Simulation summary

According to hybrid DFT (HSE06), a neutral vacant oxygen site in ZrSnO4 (space group P2/c) has a change in net spin moment caused by a single vacancy of 0.00 Bohr magnetons.
According to DFT (r2SCAN), Y2OS2 (space group P21/c) has an E_form of -2.95 eV per atom.
According to DFT (r2SCAN), the (01-12) surface of GaBO3 (space group P3121) has a valence band maximum below the vacuum level of 7.80 eV.
At the hybrid DFT (HSE06) level, CaAg2SiS4 (space group I222) shows a net spin moment of 0.00 μB per atom.
According to RPA, on RPBE's structures, the (001) surface of CeMnRuGe2 (space group I-4m2) has a hydrogen adsorption energy in the random phase approximation of -0.21 eV.
According to DFT (r2SCAN), benitoite-type BaTiGe3O9 has a net spin moment of 0.00 μB per atom.
At the DFT (r2SCAN) level, UPtSi (space group C2/m) shows a weighted surface energy of the Wulff shape of 1.41 J/m², an area fraction of the dominant facet family in the Wulff shape of 32 %, a flatness of the equilibrium crystal shape of 1.11, an equilibrium crystal shape (ECS) elongation of 1.15, a particle sphericity from the Wulff construction of 0.91 and a formation energy of a 5 nm nanoparticle of -0.635 eV per atom.
According to DFT (r2SCAN), GdPt4In (space group F-43m) has a V/N of 18.3 Å^3/atom.
According to DFT (r2SCAN), boron at an interstitial site in MgZr2N (space group R-3m) has a net spin moment change of the simulation cell after inserting one boron atom of 0.00 Bohr magnetons.
At the DFT (r2SCAN) level, Sc3SiN2 (space group P63/mmc) shows an equilibrium crystal shape (ECS) elongation of 1.64, a flatness of the equilibrium crystal shape of 1, an area fraction of the dominant facet family in the Wulff shape of 56 %, a weighted surface energy of the Wulff shape of 1.636 J/m², a formation energy of a 5 nm nanoparticle of -1.458 eV per atom and a particle sphericity from the Wulff construction of 0.91.
According to r2SCAN (on a learned potential's structures, which DFT didn't relax again where its forces were small, with any size correction from that potential's own relaxations), stillwellite (CeSiBO5) (space group P31) has a copper interstitial migration energy along the most favorable pathway of 1.157 eV.
According to r2SCAN+rVV10, TiAuAl (space group P63/mmc) has a net spin moment of 0.00 μB per atom.
According to G0W0 with the Bethe-Salpeter equation (from r2SCAN), Ba3SrTa2O9 (space group P-3m1) has a calculated optical bandgap at the G0W0/BSE level of 4.71 eV, a lowest direct excitonic transition energy from G₀W₀ and the Bethe–Salpeter equation of 4.78 eV and a calculated exciton binding energy included in the optical gap of 0.85 eV.
At the r2SCAN+rVV10 level, Ag8Cd4Si4Te7Se8S (space group P1) shows a density ρ of 5.66 g/cm³, a formation energy ΔEcp relative to the most competing phases of 69 meV atom⁻¹ and an atomization energy per atom of 3.19 eV per atom.
At the rev-vdW-DF2 level, Si24TeSe47 (space group P1) shows an E_form of -0.36 eV per atom.
According to DFT (r2SCAN), ThRh2In2 (space group P4/nmm) has a calculated VBM–CBM gap of 0.00 eV.
At the DFT (r2SCAN) level, perovskite LaVO3 (space group Pnma) shows an incompressibility of 180 GPa.
According to hybrid DFT (HSE06), Ba3Bi2Te2S4 (space group R-3m) has a calculated direct band gap of 1.12 eV.
At the DFT (r2SCAN) level, the (011) surface of Ba2PbO3 (space group P21/c) shows a γ_surf of 0.33 J/m².
At the DFT (r2SCAN) level, bromine at an interstitial site in V2C (space group Pbcn) shows an excess volume of the cell with one added Br atom over the pristine cell of 18.1 Å³ and a net spin moment change of the simulation cell after inserting one bromine atom of 0.00 Bohr magnetons.
At the r2SCANh level, Sn7WO16 (space group Immm) (remark: the magnetic order is undecided) shows a largest atomic magnetic moment of 0.87 Bohr magnetons, a saturation magnetic polarisation Js of 0.00 T and an energetic preference for ferromagnetism over the lowest-lying alternative ordering of -2 meV per magnetic atom.
According to hybrid DFT (HSE06), Y2FeSbO7 (space group Imma) has a calculated VBM–CBM gap of 3.39 eV.
According to hybrid DFT (HSE06), AgAsO3 (space group R-3) has a calculated direct band gap of 2.18 eV and a bandgap calculated with spin–orbit coupling (SOC) of 2.14 eV.
At the DFT (r2SCAN) level, the (103) surface of MgIn2O4 (space group Imma) shows a γ_surf of 1.43 J/m².
At the DFT (r2SCAN) level, HfW (space group Cmmm) shows an incompressibility of 187 GPa.
At the hybrid DFT (HSE06) level, SmSbO4 (space group P21/c) (remark: 4f levels left out) shows a calculated direct band gap of 4.23 eV and a bandgap calculated with spin–orbit coupling (SOC) of 4.20 eV.
At the r2SCAN+rVV10 level, NaTl3Se4 (space group P4/mcc) shows a density ρ of 7.34 g/cm³, a formation energy ΔEcp relative to the most competing phases of 9 meV atom⁻¹ and an atomization energy per atom of 2.89 eV per atom.
At the r2SCAN+rVV10 level, Pb3Te4 (space group C2/m) (no spin) shows a density ρ of 7.49 g/cm³, an atomization energy per atom of 3.07 eV per atom and a DOS at the Fermi level of 0.007 per eV per atom.
According to DFT (r2SCAN), the (11-20) surface of Zr2FeNiSb2 (space group R3m) (no spin) has a workfunction of 3.96 eV.
According to the study of a defect (r2SCAN+rVV10, against HSE06's band edges), arsenic replacing germanium in GeSe2 (space group Fdd2) has a defect formation energy (DFE) with EF at the center of the band gap, under defect-favoring growth conditions of 0.75 eV and a mid-gap defect formation energy minimised over sites and allowed chemical potentials of 0.75 eV.
At the DFT (r2SCAN) level, AlSiTe (space group R-3m) shows a r2SCAN-calculated ε_inf of 7.80.
At the DFT (r2SCAN) level, Ra3Sb2O8 (space group R-3m) shows a r2SCAN-calculated ε_inf of 3.49.